DFT results

Q: What does DFT-PBEsol give for tetragonal Fr2RbH3 (space group I4/mmm, no. 139)?
A: The Debye characteristic temperature from elastic data is 134.1 K.

Q: What does DFT-PBEsol give for NaYSSe (space group R3m)?
A: The Debye characteristic temperature from elastic data is 312.4 K.